Simulation summary

According to vdW-DF3-opt1, MoPd5Cu2 (Fmmm) has a density of states within about 0.4 eV of the Fermi level of 0.783 states/eV per atom. At the r²SCAN level, V_Si^0 (5-fold site) in ZrPd2Si2 (Cmc21) (calculated in a cell of 30 atoms) shows a density of states within about 0.4 eV of the Fermi level of 0.443 states/eV per atom. According to GGA-PBEsol, Cd_Cu (site 2 of 2) in Co7Ag5Cu2 (P3m1) (25% Cd doping) has a density of states within about 0.4 eV of the Fermi level of 0.772 states/eV per atom, a spin polarisation near the Fermi level of -57.00 %, a net spin moment of the cell of 23.34 μB and a largest spin moment on one atom of 1.750 μB. At the BLYP level, In2AlSb3 (Pmmn) shows a density of states within about 0.4 eV of the Fermi level of 0.362 states/eV per atom. At the HSE level, Mo_Co in Co2AlSi2 (P-3m1) (8.33% Mo doping) shows a density of states within about 0.4 eV of the Fermi level of 0.261 states/eV per atom. At the HSE level, Al_As (4-fold site) in YCuAs2 (C2/m) (1/16 substitution) (remark: doubtful: the cells may differ in a second way, such as a distortion that only some of them made, so their differences needn't come from the stated change) shows a density of states within about 0.4 eV of the Fermi level of 0.212 states/eV per atom. According to GGA-PBEsol, I_Te in Sb3Te2 (R-3m) (1/26 substitution) has a density of states within about 0.4 eV of the Fermi level of 0.486 states/eV per atom. At the GGA-PBEsol level, Al_Pt in Y2PtAg (P4/mmm) (1/8 substitution) shows a density of states within about 0.4 eV of the Fermi level of 0.679 states/eV per atom. At the rev-vdW-DF2 level, BaMgAg (Pnma) shows a density of states within about 0.4 eV of the Fermi level of 0.652 states/eV per atom. According to r2SCAN+SOC, Al_In (8-fold site) in IrIn3 (P42/mnm) (1/24 substitution) has a density of states within about 0.4 eV of the Fermi level of 0.278 states/eV per atom. According to MS0, HfV6P4 (P-6m2) (remark: doubtful: the average over energy may be far from the value at the Fermi level itself, and can even change the other way) has a density of states within about 0.4 eV of the Fermi level of 0.748 states/eV per atom. According to HSE, Sc3Ru2Co (C2/m) has a density of states within about 0.4 eV of the Fermi level of 0.462 states/eV per atom. At the HSE level, P_As (4-fold site) in Ca2Cu4GeAs3 (C222) (1/9 substitution) shows a density of states within about 0.4 eV of the Fermi level of 0.217 states/eV per atom. According to DFT-LDA, a neutral H interstitial in YGa2Sb (P4/mmm) (32-atom cell) has a density of states within about 0.4 eV of the Fermi level of 0.368 states/eV per atom. According to HSE, W substituting for Sn in A15 Nb3Sn (Pm-3n) (1 in 8) has a density of states within about 0.4 eV of the Fermi level of 0.833 states/eV per atom. According to r²SCAN, Sc6FeRu8Sn3 (P-31m) (far pair) has a density of states within about 0.4 eV of the Fermi level of 0.560 states/eV per atom, a spin polarisation near the Fermi level of -3.99 %, a net spin moment of the cell of 5.087 μB and a largest spin moment on one atom of 2.807 μB.